Computed values

H2O adsorbed on bare bixbyite In2O3(111), coverage 0.56 per nm², intact
functional: ωB97M-V//r2SCAN+rVV10
adsorption energy (negative if bound): -0.95 eV

HfCp(NMe2)3 adsorbed on a free sheet of graphene, adsorbed as the whole molecule, 0.77 per square nanometre
functional: RPBE-D3//r2SCAN+rVV10
remark: not checked against measurements
adsorption energy (negative if bound): -0.68 eV

SiCl3CH2CHCH2 adsorbed on Co/Si-terminated CoSi2(110)
functional: RPBE//rev-vdW-DF2
remark: the same calculation in rev-vdW-DF2 missed its lab check
adsorption energy (negative if bound): -0.02 eV
formation energy (against CH4(g), SiH4(g), HCl(g) and H2(g)): 1.11 eV

OH(ads) on clean Co(0001), adsorbed as the whole molecule, 1.19 per square nanometre
functional: rev-vdW-DF2
remark: the same calculation in r2SCAN+rVV10 missed its lab check
adsorption energy (negative if bound): -3.64 eV

one more CO adsorbate on an Ir(111) slab preloaded with 5.8 CO per nm², in-plane cell area 1.03 nm²
functional: RPBE//rev-vdW-DF2
remark: the same calculation in rev-vdW-DF2 missed its lab check on clean surfaces
adsorption energy (negative if bound): -1.43 eV
change in adsorption energy from the clean surface (positive if weaker): 0.37 eV

Al(C2H5)2I adsorbed on Al/Sc-terminated Al3Sc(111)
functional: RPBE//rev-vdW-DF2
remark: the same calculation in rev-vdW-DF2 missed its lab check; an adsorbate has partly split; some starts fell apart, so it may be short-lived
adsorption energy (negative if bound): -0.68 eV
formation energy (against Al(s), CH4(g), HI(g) and H2(g)): 1.55 eV

B2H6 adsorbed on hydroxylated wurtzite ZnO(10-10), with 3.0 terminal OH, 3.0 bridging OH and 3.0 H2O per nm², coverage 0.75 per nm², intact
functional: r2SCAN+rVV10
remark: not checked against measurements; at best metastable, as a reacted form is lower in r2SCAN+rVV10
adsorption energy (negative if bound): -0.35 eV

SiH$_{3}$I adsorbate on the Co/Si-terminated CoSi(100) facet
functional: RPBE//rev-vdW-DF2
remark: the same calculation in rev-vdW-DF2 missed its lab check; some starts fell apart, so it may be short-lived
adsorption energy (negative if bound): -1.12 eV
formation energy (against SiH4(g), HI(g) and H2(g)): -1.74 eV